DFT results

BaAu₂SnS₄ (#20), Bi-for-Sn substitution (Bi_Sn), 1-in-4 replacement by optB86b-vdW → calculated widest DOS gap near the Fermi level E_F 0.898 eV, calculated gap between the highest occupied and lowest unoccupied levels 0.000 eV
CaBi₂TiO₆ (#146), Sb-for-Bi substitution (Sb_Bi) (3-fold site), 1-in-6 replacement by HSE06 → substitution energy -0.13 eV
Zr₂PtNi₂(100) surface (#127), 3.4 Å thick film by PBEsol+DMFT → maximum long-time d-shell magnetic moment in the paramagnetic phase 0.098 μB, maximum instantaneous local moment of a d shell 1.044 μB, quasi-particle mass in units of the bare band mass 1.127
YNi₄Ga₆ (#187), neutral vacancy on the Ni sublattice (V_Ni) (9-fold site), supercell size: 33 atoms by BEEF-vdW → density of electronic states g(E) within roughly 0.4 eV on either side of the Fermi level 0.385 states/eV per atom
YTaGe (#129), Ga-for-Ge substitution (Ga_Ge), 1-in-8 replacement by r2SCAN → unit cell dimension a 4.036 angstrom, length of lattice vector c 7.798 angstrom, mean dopant-site bond length (CN = 9) 2.909 angstrom, per-atom volume change ΔV/V_0 0.436 %
Sc₂O(11-20) surface (#164), 4.8 Å thick film by r2SCAN → density of electronic states g(E) within roughly 0.2 eV on either side of the Fermi level 1.132 states/eV per atom
TiCrC (P-62m), N substituting for C (9-fold site), 1 in 9 by r2SCAN → density of electronic states g(E) within roughly 0.4 eV on either side of the Fermi level 0.434 states/eV per atom, spin polarization around the Fermi energy -62.52 %, total magnetic moment per cell 10.71 μB, largest local magnetic moment (spin contribution) 1.509 μB
AgCuIn₂Se₄(100) surface (#121), 5.9 Å thick film by PBEsol → E_vac − E_CBM 4.89 eV
TaNbMoCr (F-43m) by PBEsol → mean atomic volume 15.4 Å^3/atom
monoclinic KLuW₂O₈, neutral vacancy on the Lu sublattice (V_Lu), supercell size: 48 atoms by TM → total magnetic moment per cell 3 μB, largest local magnetic moment (spin contribution) 0.554 μB
FeIr₂Rh(100) surface (#119), 3.8 Å thick film by PBEsol → surface energy γ 2.91 J m⁻²
Ag₄Al₃, (100) film, roughly 11 Å in thickness, a {211} face of the cubic parent, outermost silver substituted with lithium by r2SCAN → density of electronic states g(E) within roughly 0.2 eV on either side of the Fermi level 0.295 states/eV per atom
Mg₅VRh₆(010) surface (#65), 12.9 Å thick film by PET-MAD-S 1.6 (machine-learned potential) → surface energy γ 1.64 J m⁻²
CaMg₈Y₃ (#156), Ti-for-Y substitution (Ti_Y) (next to 3 Ca, 12 Mg and 1 Y), 1-in-9 replacement by HSE06 → substitution energy 1.33 eV
Rb₂VSe₅ (#5) by r²SCAN+rVV10 (remark: not the ground state) → largest local magnetic moment (spin contribution) 1.043 μB
Mg₂IrInO₆ (#146), Ni-for-Ir substitution (Ni_Ir), 1-in-4 replacement by r2SCAN (remark: not the ground state) → total magnetic moment per cell 7 μB, largest local magnetic moment (spin contribution) 1.093 μB